First-principles data

crystal & symmetry & system & theory & remark & result \\
\hline
Ca1 Pd2 Zr1 & P4/mmm & - & SevenNet-l3i5 (machine-learned potential) & - & shear modulus (VRH average) 21.61 GPa; E$_{VRH}$ 59.68 GPa; elastic stiffness constant C$_{11}$ 114.8 GPa; elastic stiffness constant C$_{12}$ 78.21 GPa; elastic stiffness constant C$_{13}$ 61.53 GPa; elastic stiffness constant C$_{33}$ 118.5 GPa \\
Al1 Be1 In1 Se3 Te1 & P1 & external pressure of 6 GPa & DFT (PBEsol) & - & volume 22.5 Å3/atom \\
Co1 Mo4 P1 & I422 & - & DFT (PBEsol) & - & theoretical electronic band gap 0.00 eV \\
CrB-type YSi & Cmcm & - & hybrid DFT (HSE06) & without LO-TO splitting & highest-frequency Γ mode without LO–TO splitting 347 cm-1 \\
ordered Hf$_{0.5}$Ti$_{0.5}$IrCuGa & P$\bar{4}$m2 & - & hybrid DFT (HSE06) & - & average DOS within approximately ±0.2 eV of the Fermi level 0.530 states/eV per atom \\
Na1 Te1 & P6$_3$/mmc & - & PET-OMAD-S (machine-learned potential) & - & volume 30.9 Å3/atom \\
ordered ZnS$_{0.4}$Se$_{0.2}$Te$_{0.4}$ & R3m & - & PET-OMat-S (machine-learned potential) & without LO-TO splitting & highest-frequency Γ mode without LO–TO splitting 308 cm-1 \\
LaPt2Ag3 & P6/mmm & - & DFT (r2SCAN) & - & basal-plane resistivity due to electron-phonon scattering at room temperature 24.63 μΩ cm; phonon-induced electrical resistivity in the c direction at room temperature 5.422 μΩ cm; EPC constant λ 0.210; mean free path of electrons at room temperature 17.97 nm \\